First-principles data

Task: estimate the r²SCAN+rVV10 result for the band of the bend of CH bonded to two C (mixed with the C-C stretch of CH bonded to two C; the highest in wavenumber of 7 such; one mode per cell) at the reacting site after the step O-H* + SiPh(OMe)3 → O-SiPh(OMe)2* + MeOH on α-cristobalite SiO2(101) with 4.9 single silanols per nm² (1.6 nm² cell) (remark: such values missed their lab check in r2SCAN+rVV10; the product may have lower forms).
Answer: ω_harm 1458 cm^-1